First-principles data

Task: estimate the r²SCAN+rVV10 result for the etch step (*Si)2Si(OH)2 + H2O(g) → (*Si)Si(OH)3 + *SiH (H2O breaking the Si-Si back bond; once the site has reacted with 1 H2O) on Si(111), with one H on each top Si atom (1.15 nm² cell) (remark: its k-points omit Γ, so the gap may be too wide).
Answer: highest occupied level of the slab (before the step, relative to vacuum) -4.97 eV and lowest unoccupied level of the slab (before the step, relative to vacuum) -3.49 eV

Q: What does r²SCAN+rVV10 give for the etch step (*O)3SiCl + HF(g) → (*O)2SiClF + *OH (HF breaking the Si-O back bond) on amorphous SiO2 with a surface OH concentration of 4.1 × 10¹⁴ cm⁻² (reacting Si initially has nearest neighbors O at 1.61, 1.63 and 1.64 Å and Cl at 2.01 Å and loses its bond to the one at 1.64 Å, 1.45 nm² cell) (remark: one patch of a glass that a learned potential made; one site of one small amorphous model; the surface is metastable, as it has a lower form)?
A: The highest occupied level of the slab (before the step, relative to vacuum) is -7.85 eV, the lowest unoccupied level of the slab (before the step, relative to vacuum) is -1.73 eV and the change in the cell's outward dipole (at the transition state, from the surface before the step) is -0.23 e Å.